Simulation summary

We ran PBEsol on tetragonal copper aluminum ditelluride (I-42d) (+2.4% axial strain in the [110] direction) and found that its lowest optical phonon frequency at Γ (imaginary shown as negative) is 54.35 cm^-1.
We ran r2SCAN+D4 on cubic rubidium magnesium fluoride and found that its lowest optical phonon frequency at Γ (imaginary shown as negative) is 156.2 cm^-1, its orientationally averaged electronic relative permittivity εr,∞ is 2.149, its zero-frequency electronic refractive index (directional average) is 1.466 and its optical anisotropy Δn (ne − no) is 0.000.
When monoclinic LaTiFe4Si4 (C2/m) is calculated with SevenNet-0 (machine-learned potential), the lowest optical phonon frequency at Γ (imaginary shown as negative) is 73.66 cm^-1.
We ran PBEsol on A-type yttrium oxide (P-3m1) and found that its lowest optical phonon frequency at Γ (imaginary shown as negative) is 140.1 cm^-1, its orientationally averaged electronic relative permittivity εr,∞ is 4.503, its zero-frequency electronic refractive index (directional average) is 2.122 and its optical anisotropy Δn (ne − no) is -0.042. Measurements on Y2O3 (Ia-3) find an electronic permittivity of 3.64 and a refractive index of 1.915 (single crystal, at 570 nm, 300 K).
When tetragonal NaAgSe (P4/nmm) (biaxially strained by +0.75% in the (001) plane) is calculated with MACE-MPA-0 (machine-learned potential), the lowest optical phonon frequency at Γ (imaginary shown as negative) is 62.00 cm^-1.
When tetragonal Cd2TeSe (P-4m2) ((001) in-plane biaxial strain of -4.5%, no out-of-plane cell relaxation) is calculated with PBEsol+D3(BJ), the lowest optical phonon frequency at Γ (imaginary shown as negative) is -30.80 cm^-1.
When monoclinic FeReS4 (P2/m) is calculated with PET-OMat-S (machine-learned potential), the lowest optical phonon frequency at Γ (imaginary shown as negative) is 155.3 cm^-1.
When Cu2O (Pn-3m) is calculated with PBE+U, the lowest optical phonon frequency at Γ (imaginary shown as negative) is 57.78 cm^-1.
We ran SevenNet-l3i5 (machine-learned potential) on orthorhombic KScTi2O6 (Pmm2) and found that its lowest optical phonon frequency at Γ (imaginary shown as negative) is -59.04 cm^-1.
We ran PBE on hexagonal Cs2Cd3As2Se (P6/mmm) and found that its lowest optical phonon frequency at Γ (imaginary shown as negative) is -63.12 cm^-1.
We ran PET-OMat-S (machine-learned potential) on cubic Mg2CdPb (F-43m) and found that its lowest optical phonon frequency at Γ (imaginary shown as negative) is 70.52 cm^-1.
When a 2D slab of tantalum disulfide (in-plane εxx = εyy = +3.2%) is calculated with LDA, the lowest optical phonon frequency at Γ (imaginary shown as negative) is 207.2 cm^-1.
When orthorhombic GaB2N3 (Imm2) is calculated with PET-OMAD-S (machine-learned potential), the lowest optical phonon frequency at Γ (imaginary shown as negative) is 283.5 cm^-1.
We ran MACE-MPA-0 (machine-learned potential) on hexagonal Ta2MoN3 (P-62m) and found that its lowest optical phonon frequency at Γ (imaginary shown as negative) is 41.51 cm^-1.
When trigonal tellurium is calculated with PBE+D3(BJ), the lowest optical phonon frequency at Γ (imaginary shown as negative) is 82.26 cm^-1.
We ran SevenNet-l3i5 (machine-learned potential) on orthorhombic InLi7O4 (Pmmm) and found that its lowest optical phonon frequency at Γ (imaginary shown as negative) is -122.0 cm^-1.
When rhombohedral Ge4TeSe3 (R3m) (under an applied pressure of 4 GPa) is calculated with PBEsol, the lowest optical phonon frequency at Γ (imaginary shown as negative) is 38.22 cm^-1.
We ran PET-OMAD-S+D3(BJ) (machine-learned potential) on hexagonal tungsten disulfide (P63/mmc) (+2% axial strain in the [11-20] direction) and found that its lowest optical phonon frequency at Γ (imaginary shown as negative) is 32.71 cm^-1.
When orthorhombic Pb2CdFeO4 (Pmmm) is calculated with MACE-MPA-0 (machine-learned potential), the lowest optical phonon frequency at Γ (imaginary shown as negative) is -137.3 cm^-1.
We ran PBEsol on a 2D slab of gallium telluride and found that its lowest optical phonon frequency at Γ (imaginary shown as negative) is 43.47 cm^-1.
When SrCd4La (F-43m) is calculated with PET-MAD-S 1.6 (machine-learned potential), the lowest optical phonon frequency at Γ (imaginary shown as negative) is 71.18 cm^-1.
We ran PBEsol on orthorhombic CdHg4Se5 (Imm2) and found that its lowest optical phonon frequency at Γ (imaginary shown as negative) is 19.68 cm^-1.
When tetragonal NaCuSnN2 (P-4m2) is calculated with PBEsol (remark: doubtful), the lowest optical phonon frequency at Γ (imaginary shown as negative) is -63.30 cm^-1.
We ran r2SCAN on tetragonal K2IBr (P4/mmm) and found that its lowest optical phonon frequency at Γ (imaginary shown as negative) is 28.02 cm^-1.
When trigonal NbTa2O6 (P-3m1) ((0001) in-plane biaxial strain of +2.4%, no out-of-plane cell relaxation) is calculated with CHGNet 0.3.0 (machine-learned potential), the lowest optical phonon frequency at Γ (imaginary shown as negative) is 44.31 cm^-1.
When tetragonal InGaAl2N4 (P-42m) (biaxially strained by +1% in the (001) plane) is calculated with PBEsol, the lowest optical phonon frequency at Γ (imaginary shown as negative) is 151.3 cm^-1 and the orientationally averaged electronic relative permittivity εr,∞ is 5.755.
We ran PBEsol on tetragonal HgZnTe2 (P-4m2) and found that its lowest optical phonon frequency at Γ (imaginary shown as negative) is 26.54 cm^-1.
We ran Stillinger-Weber (force field) on zinc-blende HgSe (F-43m) (+2.4% biaxial strain in the (001) plane) and found that its lowest optical phonon frequency at Γ (imaginary shown as negative) is 211.0 cm^-1.
We ran PET-OMAD-S (machine-learned potential) on trigonal Ge3C (P3m1) and found that its lowest optical phonon frequency at Γ (imaginary shown as negative) is 27.81 cm^-1.
We ran PBE on tetragonal K2Ag2SeTe (P4mm) and found that its lowest optical phonon frequency at Γ (imaginary shown as negative) is 11.25 cm^-1.
When monoclinic TaNb2P3 (Cm) is calculated with PET-MAD-S 1.6 (machine-learned potential), the lowest optical phonon frequency at Γ (imaginary shown as negative) is 135.2 cm^-1.
We ran PBE on fluorite-type Al2Cu (under an applied pressure of 10 GPa) and found that its lowest optical phonon frequency at Γ (imaginary shown as negative) is 294.9 cm^-1.